| crystal | symmetry | system | functional | result |
|---|---|---|---|---|
| Cl2I2V | Cmmm | - | r2SCAN+D3(BJ) | largest single-site spin moment (m_max) 1.190 μB |
| AlFeNiRu | F-43m | +1.6% strain applied along the [111] axis | MACE-MPA-0 (machine-learned potential) | atomic volume 12.9 Å³/atom |
| YSc4AlN6 | P4mm | +2% biaxial strain in the (001) plane | PBEsol | theoretical energy gap 0.00 eV |
| C2Hf2NTi | I4mm | -1.5% strain applied along the [110] axis | PBE | electronic density of states near the Fermi level (within about 0.2 eV) 0.225 states/eV per atom |